First-principles data

compound	space group	case	method	remark	result
gas-phase dissociative ionization e⁻ + SiCl(NMe2) → SiCl⁺ + NMe2 + 2 e⁻	-	-	r2SCAN-D4//ωB97X-D3(BJ)	not checked against measurements	0 K thermochemical threshold energy 11.29 eV
the aqueous cleavage of the Sc-N bond of Sc(OH)2(H2O)-NHSc(OH)2(H2O) (a cluster model of ScN) by HF2⁻	-	3 further explicit waters, etchant at 1 mol/L, a path on which the metal first binds the new group	PBE0-D3(BJ)/SMD//B3LYP-D4	this method missed its lab check; includes the metal's uptake of water; the metal may hold too few waters; forms with a further bridge, which can be much lower, were left out	relative free energy of the product complex (PC) at 25 °C, with the sum of the isolated reactants set to zero -143.8 kJ/mol
Si0.5Ge0.5(100)-(2×1), with one H on each dimer atom, then modified (added HF: 4.9 per nm²)	-	recoil ejection of F from the surface, kick along the outward normal to the F atom, which has 1 F-Si bond to the surface and is outermost, 1.22 nm² cell at 0 K, one trajectory after a recoil of 7.923 eV	r2SCAN molecular dynamics	-	kinetic energy of F along the surface normal at t = 6.27 fs 6.07 eV; kinetic energy of F along the surface normal at t = 13.78 fs 3.89 eV; kinetic energy of F along the surface normal at t = 22.68 fs 2.42 eV; kinetic energy of F along the surface normal at t = 33.18 fs 1.60 eV; kinetic energy of F along the surface normal at t = 46.68 fs 1.12 eV; kinetic energy of F along the surface normal at t = 63.18 fs 0.84 eV
[Pd(NO3)(H2O)3]+ in water	-	square planar, singlet, ligand bound by 1 O; ligand, in any protonation state: nitrate	B3LYP-D4/C-PCM with 12 explicit outer waters	-	dav(Pd–O_ligand) 2.021 Å; average palladium–water bond length 2.042 Å; H-bond count with outer waters (solute as donor) 5; number of HOH···solute hydrogen bonds from the outer waters 4
the gas-phase dissociation InCl3(NMe3)⁻ → InCl3⁻ + NMe3	-	-	ωB97M-V//ωB97X-D3(BJ)	not checked against measurements	E_diss at 0 K 0.47 eV
direct dissociation of CN* to adsorbed C and adsorbed N over Ru(10-15)	-	-	rev-vdW-DF2	not checked against measurements	surface reaction energy ΔE, each adsorbate in its own cell -0.02 eV
single chromium adatom on suspended monolayer GaS without defects	-	-	HSE06+rVV10 on r2SCAN+rVV10 geometries	not checked against measurements	trans-sheet penetration energy barrier measured from the as-landed position 1.27 eV; penetration barrier through the sheet from the most stable site 1.13 eV
Al2O3	-	recoiling Al atom, corundum structure, bonded to 6 O, 190-atom cell at 0 K, kicked about 3° off [10-10], 37° from pointing at a bonded neighbour, on a line that passes 0.6 Å from the Al atom 2.7 Å ahead, one trajectory after a recoil of 88.7 eV	r2SCAN molecular dynamics	-	PKA displacement magnitude Δr(t = 36.94 fs) 2.75 Å; PKA displacement magnitude Δr(t = 55.06 fs) 2.99 Å; PKA displacement magnitude Δr(t = 80.71 fs) 2.81 Å; PKA displacement magnitude Δr(t = 120.88 fs) 2.63 Å; PKA displacement magnitude Δr(t = 183.01 fs) 2.50 Å; PKA displacement magnitude Δr(t = 272.68 fs) 2.60 Å
hydroxylated m-ZrO2(-111) with 4.5 bridging OH/nm²	-	reaction O-[C3H9Si]* + MoCl5 → O-MoCl4* + [C3H9Si]Cl at a full inhibitor layer of (dimethylamino)trimethylsilane (bound by SiMe3(NMe2) + H* → SiC3H9* + C2H7N; 3.0 per nm²), 1.33 nm² supercell, gas pressure 10 Pa	transition-state theory on rev-vdW-DF2//r2SCAN+rVV10	not checked against measurements; a higher saddle may lie on the way; a surface atom is drawn up, over an unknown barrier; an unconfirmed saddle; other bonds change too; with estimated vibrations	Ea(from adsorbed state, 400 °C) in the Arrhenius rate law 0.65 eV; log10[k(400 °C)/s⁻¹] for the adsorbed precursor state reacting 7.2; base-10 logarithm of the reverse rate coefficient in s⁻¹ at 400 °C 0.3; log10 of the reaction probability at 400 °C -7.7
WSi2	I4/mmm	off-center N on the Si site	PBEsol	not checked against measurements	formation energy relative to the most stable N site in the extreme W-rich limit, where a native defect has zero formation energy 0.00 eV; formation energy relative to the most stable N site in the extreme Si-rich limit, where a native defect has zero formation energy 3.75 eV; ΔEf relative to the most stable N site (midpoint chemical potentials) 0.20 eV
cubic In2O3	-	Si–F complex (Si_In–F_O), charge state +2, at the In site coordinated by 6 O at 2.13–2.23 Å	r²SCAN	such values missed their lab check	O 1s XPS binding energy shift from the pristine host (initial-state approximation, one atom 1.7 Å away from the defect center) 0.90 eV; O 1s XPS binding energy shift from the pristine host (initial-state approximation, one atom 1.8 Å away from the defect center) 0.93 eV; O 1s XPS binding energy shift from the pristine host (initial-state approximation, one atom 1.9 Å away from the defect center) 1.12 eV; O 1s XPS binding energy shift from the pristine host (initial-state approximation, one atom 3.1 Å away from the defect center) 0.98 eV; O 1s XPS binding energy shift from the pristine host (initial-state approximation, one atom 3.2 Å away from the defect center) 0.81 eV; O 1s XPS binding energy shift from the pristine host (initial-state approximation, one atom 3.3 Å away from the defect center) 0.07 eV
AlCl-covered Rh(111)	-	cell cross-section 1.01 nm^2	RPBE//rev-vdW-DF2	not checked against measurements	average adsorption energy per adsorbate at a coverage of 1.0 nm⁻² (negative if bound) -2.87 eV; average adsorption energy per adsorbate at a coverage of 7.9 nm⁻² (negative if bound) -2.95 eV; average adsorption energy per adsorbate at a coverage of 8.9 nm⁻² (negative if bound) -2.76 eV; average adsorption energy per adsorbate at a coverage of 9.9 nm⁻² (negative if bound) -2.56 eV
dissociation of ScH2(OH)⁻ into ScH(OH) and H⁻ in the gas phase	-	-	ωB97M-V//ωB97X-D3(BJ)	not checked against measurements	E_diss at 0 K 2.85 eV
gaseous GeCl2(NCMe)	-	name: (acetonitrile)dichlorogermanium	ωB97M-V without VV10//ωB97X-D3(BJ)	not checked against measurements	orientationally averaged static electronic polarizability 13.9 Å³
Cl adatom on Mo(110) precovered with 7.1 Cl atoms per nm²	-	cell cross-section 1.12 nm^2	optB88-vdW//rev-vdW-DF2	the same calculation in rev-vdW-DF2 missed its lab check on clean surfaces; the layer rearranges into a higher form than its reference, and a lower one may exist	E_ads (negative if bound) -3.44 eV; weakening of adsorption relative to the clean surface (positive if weaker) 0.93 eV
gaseous Y(MeCp)	-	name: (methylcyclopentadienyl)yttrium	B2GP-PLYP-D3(BJ)//ωB97X-D3(BJ)	not checked against measurements; a ground state's spin is unsure	vertical IP 5.45 eV; ionization energy (adiabatic) 5.41 eV; vertical electron affinity (VEA) 0.22 eV
gas-phase reaction Ti(N(CH3)2)4 + Si(OH)(NH2)3 → Ti(OSi(NH2)3)(N(CH3)2)3 + HN(CH3)2	-	second reactant: a molecular model of a silanol on nitride; surface modeled: silicon nitride	ωB97M-V//ωB97X-D3(BJ)	not checked against measurements	enthalpy of reaction at 298 K -84.3 kJ/mol; ΔG_rxn (100 °C, 1 bar) -79.3 kJ/mol; ΔG_rxn (200 °C, 1 bar) -77.4 kJ/mol; ΔG_rxn (300 °C, 1 bar) -75.3 kJ/mol; ΔG_rxn (400 °C, 1 bar) -73.1 kJ/mol
LaMg3	Fm-3m	r2SCAN lattice parameters and atomic positions	HSE06	-	ρλ at constant λ 17.5 ×10⁻¹⁶ Ω m²
homogeneous gas reaction MoOF4 + NH3 → Mo(NH2)(OH)F4 (addition route)	-	-	transition-state theory with Eckart tunneling on CCSD(T)//ωB97X-D3(BJ) (ωB97X-V for some structures)	not checked against measurements; may be far slower at low pressure; its basis overbinds saddles with such heavy atoms, so the barrier is probably too low	log₁₀ of the second-order rate constant (cm³ molecule⁻¹ s⁻¹) in the infinite-pressure limit at 100 °C -35.1; log₁₀ of the second-order rate constant (cm³ molecule⁻¹ s⁻¹) in the infinite-pressure limit at 200 °C -30.5; log₁₀ of the second-order rate constant (cm³ molecule⁻¹ s⁻¹) in the infinite-pressure limit at 300 °C -27.5; log₁₀ of the second-order rate constant (cm³ molecule⁻¹ s⁻¹) in the infinite-pressure limit at 400 °C -25.3
aqueous half-reaction [Au(OH)2(H2O)2]⁺ + 2 H⁺ + 2 e⁻ ⇌ [Au(H2O)2]⁺ + 2 H2O	-	-	ωB97M-V/SMD//B3LYP-D4 with no outer waters	this method missed its lab check; the method's mean absolute error on like measurements is 0.49 V	standard electrode potential vs SHE 1.50 V
free-standing GaSe monolayer with Cd at the Ga site	-	-	r2SCAN+rVV10 with spin–orbit coupling	such values missed their lab check	(+/0) CTL above the VBM -0.08 eV; (+/0) CTL below the CBM 2.65 eV; (+1/0) charge transition level relative to the vacuum level -6.14 eV; (0/-) CTL above the VBM 0.80 eV; (0/-) CTL below the CBM 1.77 eV; (0/-1) charge transition level relative to the vacuum level -5.26 eV
a-InGaZnO4 (cooling rate 3 K/ps)	-	Zn atom (bonded to 4 O; 3.35 Å from the defect) at interstitial H (charge -1; as a hydroxyl; nearest metals Ga at 2.4 Å, Zn at 2.5 Å, Zn at 2.6 Å, In at 2.7 Å and In at 2.8 Å)	HSE06 on r2SCAN geometries	such values missed their lab check; a learned potential made the glass; metals trap two of the electrons, and in HSE06 such forms are almost never as stable as charge +1; includes a lasting rearrangement of the glass	electric quadrupole interaction constant C_Q(⁶⁷Zn) 26.8 MHz
bare C54-TiSi2(001)	-	C atom (bonded to 2 H, C and S) of intact adsorbed EtSH, coverage 0.64 per nm²	PBEsol ΔSCF on r2SCAN+rVV10 geometries	its lab check passed, but had no case like this; the thin slab distorts; the surface is metastable, as it has a lower form	BE(C 1s) relative to the Fermi edge with single-line experimental calibration 285.69 eV
amorphous SiOCN with 11% H (modelled as Si40O40N18C10H14)	-	one CO2 molecule, at one cell's lowest site, centred 3.1 Å from the nearest atom of the undisturbed glass, closest contact O to H 2.70 Å	r2SCAN on r2SCAN+rVV10 geometries	not checked against measurements; the glass is a bond-switching model; for the intact gas, which may also react with the glass	E_sol (vs. free gas, < 0 if bound) -0.30 eV